Simulation summary

Q: What does DFT-PBEsol give for Al diffusion in bulk Ru (remark: the same calculation in r2SCAN missed its lab check)?
A: The energy of the substitutional Al above the most stable state of Al there is 0.00 eV and the energy of the pair of substitutional Al and a vacancy on Ru sites above the most stable state of Al there is 2.81 eV.